First-principles data

formula, space group, theory, remark, result
trigonal Na2LiCoH6, "P-3m1, No. 164", DFT (PBEsol), doubtful, lattice constant c 4.737 Å
orthorhombic NaTi2O4, "Imm2, No. 44", WC, -, formation energy -2.92 eV/atom
BaCaHf2O6, P4/mmm, SevenNet-0 (machine-learned potential), -, lowest optical phonon at the zone centre (negative if imaginary) -137.8 cm⁻¹
rhombohedral Sb3AsP12, "R3m, No. 160", r²SCAN+rVV10, -, formation energy 0.18 eV/atom